Computed values

| Compound | Space group | System | Theory | Remark | Result |
|---|---|---|---|---|---|
| α-aluminum oxide | No. 167 | silicon hopping between interstitial positions, path: the lowest for long-range travel within one plane, charge 0 | DFT-r2SCAN | a rival form or path lies close; not checked against measurements | energy barrier to migration with the cell volume changed hydrostatically by -1.5% 2.073 eV; energy barrier to migration with the cell volume changed hydrostatically by +1.5% 2.275 eV; migration energy at -2% biaxial strain in the (001) plane 2.576 eV; migration energy at +2% biaxial strain in the (001) plane 1.732 eV; minimum hopping barrier among orientations at ε = -1% under uniaxial stress σ ∥ [100] 2.152 eV; minimum hopping barrier among orientations at ε = +1% under uniaxial stress σ ∥ [100] 2.009 eV |
| HfO2 | Pca21 | Pd migration by the interstitial mechanism, path: the lowest for long-range travel along one line, charge 0 | DFT-r2SCAN | a rival form or path lies close; not checked against measurements | energy barrier to migration with the cell volume changed hydrostatically by -1.5% 0.949 eV; energy barrier to migration with the cell volume changed hydrostatically by +1.5% 0.810 eV; migration energy at -2% biaxial strain in the (001) plane 1.234 eV; migration energy at -1% strain under uniaxial stress along [100] 0.953 eV; migration energy at +1% strain under uniaxial stress along [100] 0.791 eV |
| Rh | Fm-3m | O migration by the interstitial mechanism, path: the lowest for long-range travel | DFT-PBEsol | this method missed its lab check | energy barrier to migration with the cell volume changed hydrostatically by -1.5% 1.508 eV; energy barrier to migration with the cell volume changed hydrostatically by +1.5% 1.473 eV; lowest migration barrier over all orientations under -2% biaxial strain in the (111) plane 1.379 eV; lowest migration barrier over all orientations under +2% biaxial strain in the (111) plane 1.261 eV; minimum hopping barrier among orientations at ε = -1% under uniaxial stress σ ∥ [100] 1.480 eV; minimum hopping barrier among orientations at ε = +1% under uniaxial stress σ ∥ [100] 1.474 eV |
| quartz (silicon dioxide) | No. 154 | aluminum hopping between interstitial positions, path: the lowest for long-range travel along one line, charge +3 | DFT-r2SCAN | a rival form or path lies close; not checked against measurements | energy barrier to migration with the cell volume changed hydrostatically by -1.5% 0.178 eV; energy barrier to migration with the cell volume changed hydrostatically by +1.5% 0.206 eV; migration energy at -2% biaxial strain in the (001) plane 0.234 eV; migration energy at +2% biaxial strain in the (001) plane 0.158 eV; minimum hopping barrier among orientations at ε = -1% under uniaxial stress σ ∥ [100] 0.181 eV; minimum hopping barrier among orientations at ε = +1% under uniaxial stress σ ∥ [100] 0.173 eV |
| rocksalt zirconium mononitride | No. 225 | helium hopping between interstitial positions, path: the lowest for long-range travel | DFT-PBEsol | not checked against measurements | energy barrier to migration with the cell volume changed hydrostatically by -1.5% 1.112 eV; energy barrier to migration with the cell volume changed hydrostatically by +1.5% 0.988 eV; lowest migration barrier over all orientations under -2% biaxial strain in the (001) plane 0.962 eV; lowest migration barrier over all orientations under +2% biaxial strain in the (001) plane 0.673 eV; minimum hopping barrier among orientations at ε = -1% under uniaxial stress σ ∥ [100] 0.961 eV; minimum hopping barrier among orientations at ε = +1% under uniaxial stress σ ∥ [100] 0.950 eV |
| c-boron nitride | - | zinc hopping between interstitial positions, path: the lowest for long-range travel, charge +2 | DFT-r2SCAN | a rival form or path lies close; not checked against measurements | energy barrier to migration with the cell volume changed hydrostatically by -1.5% 1.530 eV; energy barrier to migration with the cell volume changed hydrostatically by +1.5% 1.417 eV; lowest migration barrier over all orientations under -2% biaxial strain in the (001) plane 1.676 eV; lowest migration barrier over all orientations under +2% biaxial strain in the (001) plane 1.365 eV; minimum hopping barrier among orientations at ε = -1% under uniaxial stress σ ∥ [110] 1.468 eV; minimum hopping barrier among orientations at ε = +1% under uniaxial stress σ ∥ [110] 1.332 eV |
| MnP-type nickel monosilicide | No. 62 | fluorine hopping between interstitial positions, path: the lowest for long-range travel along one line | DFT-PBEsol | a rival form or path lies close; not checked against measurements | energy barrier to migration with the cell volume changed hydrostatically by -1.5% 0.415 eV; energy barrier to migration with the cell volume changed hydrostatically by +1.5% 0.501 eV; migration energy at -2% biaxial strain in the (001) plane 0.422 eV; migration energy at +2% biaxial strain in the (001) plane 0.504 eV; migration energy at -1% strain under uniaxial stress along [100] 0.437 eV; migration energy at +1% strain under uniaxial stress along [100] 0.482 eV |
| Ge (germanium) | - | zirconium hopping between interstitial positions, path: the lowest for long-range travel, charge +2 | DFT-r2SCAN | this method missed its lab check | energy barrier to migration with the cell volume changed hydrostatically by -1.5% 1.644 eV; energy barrier to migration with the cell volume changed hydrostatically by +1.5% 1.483 eV; lowest migration barrier over all orientations under -2% biaxial strain in the (001) plane 1.667 eV; lowest migration barrier over all orientations under +2% biaxial strain in the (001) plane 1.408 eV; minimum hopping barrier among orientations at ε = -1% under uniaxial stress σ ∥ [110] 1.589 eV; minimum hopping barrier among orientations at ε = +1% under uniaxial stress σ ∥ [110] 1.524 eV |
| Nb | Im-3m | H migration by the interstitial mechanism, path: the lowest for long-range travel | DFT-PBEsol | this method makes the host too soft in shear; an unconfirmed saddle; this method missed its lab check | energy barrier to migration with the cell volume changed hydrostatically by -1.5% 0.144 eV; energy barrier to migration with the cell volume changed hydrostatically by +1.5% 0.142 eV; lowest migration barrier over all orientations under -2% biaxial strain in the (110) plane 0.112 eV; lowest migration barrier over all orientations under +2% biaxial strain in the (110) plane 0.077 eV; minimum hopping barrier among orientations at ε = -1% under uniaxial stress σ ∥ [100] 0.128 eV; minimum hopping barrier among orientations at ε = +1% under uniaxial stress σ ∥ [100] 0.111 eV |
| MgO (magnesia) | - | vacancy-mediated chlorine diffusion on the oxygen sublattice, path: the lowest for long-range travel, charge +1 | DFT-r2SCAN | a rival form or path lies close; a doubtful electronic state; not checked against measurements | energy barrier to migration with the cell volume changed hydrostatically by -1.5% 4.772 eV; energy barrier to migration with the cell volume changed hydrostatically by +1.5% 4.434 eV; lowest migration barrier over all orientations under -2% biaxial strain in the (001) plane 4.839 eV; lowest migration barrier over all orientations under +2% biaxial strain in the (001) plane 4.228 eV; minimum hopping barrier among orientations at ε = -1% under uniaxial stress σ ∥ [110] 4.650 eV; minimum hopping barrier among orientations at ε = +1% under uniaxial stress σ ∥ [110] 4.458 eV |
| Si (silicon) | - | indium hopping between interstitial positions, path: the lowest for long-range travel, charge +1 | DFT-r2SCAN | a rival form or path lies close; it may have changed its form; this method missed its lab check | energy barrier to migration with the cell volume changed hydrostatically by -1.5% 1.010 eV; energy barrier to migration with the cell volume changed hydrostatically by +1.5% 0.954 eV |
| GaP (gallium(III) phosphide) | - | sodium hopping between interstitial positions, path: the lowest for long-range travel, charge +1 | DFT-r2SCAN | a rival form or path lies close; not checked against measurements | energy barrier to migration with the cell volume changed hydrostatically by -1.5% 1.168 eV; energy barrier to migration with the cell volume changed hydrostatically by +1.5% 1.085 eV; lowest migration barrier over all orientations under -2% biaxial strain in the (001) plane 1.184 eV; lowest migration barrier over all orientations under +2% biaxial strain in the (001) plane 1.058 eV; minimum hopping barrier among orientations at ε = -1% under uniaxial stress σ ∥ [110] 1.106 eV; minimum hopping barrier among orientations at ε = +1% under uniaxial stress σ ∥ [110] 1.077 eV |
| anatase TiO2 | I41/amd | W migration by the vacancy mechanism, path: the lowest for long-range travel along one line, on Ti's site, paired with a vacancy of Ti, charge -2 | DFT-r2SCAN | a rival form or path lies close; not checked against measurements | energy barrier to migration with the cell volume changed hydrostatically by -1.5% 2.759 eV; energy barrier to migration with the cell volume changed hydrostatically by +1.5% 2.686 eV; migration energy at -2% biaxial strain in the (001) plane 2.251 eV; migration energy at +2% biaxial strain in the (001) plane 3.123 eV; minimum hopping barrier among orientations at ε = -1% under uniaxial stress σ ∥ [100] 2.630 eV; minimum hopping barrier among orientations at ε = +1% under uniaxial stress σ ∥ [100] 2.821 eV |
| rutile germania | No. 136 | fluorine hopping between interstitial positions, path: the lowest for long-range travel along one line, charge +1 | DFT-r2SCAN | a rival form or path lies close; not checked against measurements | energy barrier to migration with the cell volume changed hydrostatically by -1.5% 1.596 eV; energy barrier to migration with the cell volume changed hydrostatically by +1.5% 1.671 eV; migration energy at +2% biaxial strain in the (001) plane 1.689 eV; minimum hopping barrier among orientations at ε = -1% under uniaxial stress σ ∥ [100] 1.655 eV; minimum hopping barrier among orientations at ε = +1% under uniaxial stress σ ∥ [100] 1.669 eV |
| β-silicon carbide | - | nitrogen hopping between interstitial positions, path: the lowest for long-range travel, charge 0 | DFT-r2SCAN | a rival form or path lies close; not checked against measurements | energy barrier to migration with the cell volume changed hydrostatically by -1.5% 2.187 eV; energy barrier to migration with the cell volume changed hydrostatically by +1.5% 2.316 eV; lowest migration barrier over all orientations under -2% biaxial strain in the (001) plane 2.022 eV; lowest migration barrier over all orientations under +2% biaxial strain in the (001) plane 2.314 eV; minimum hopping barrier among orientations at ε = -1% under uniaxial stress σ ∥ [110] 2.130 eV; minimum hopping barrier among orientations at ε = +1% under uniaxial stress σ ∥ [110] 2.260 eV |
| C (carbon) | No. 227 | vacancy-mediated silicon diffusion on the carbon sublattice, path: the lowest for long-range travel, charge -2 | DFT-r2SCAN | this method missed its lab check | energy barrier to migration with the cell volume changed hydrostatically by -1.5% 7.939 eV; energy barrier to migration with the cell volume changed hydrostatically by +1.5% 7.650 eV; lowest migration barrier over all orientations under -2% biaxial strain in the (001) plane 7.813 eV; lowest migration barrier over all orientations under +2% biaxial strain in the (001) plane 7.140 eV; minimum hopping barrier among orientations at ε = -1% under uniaxial stress σ ∥ [110] 7.667 eV; minimum hopping barrier among orientations at ε = +1% under uniaxial stress σ ∥ [110] 7.639 eV |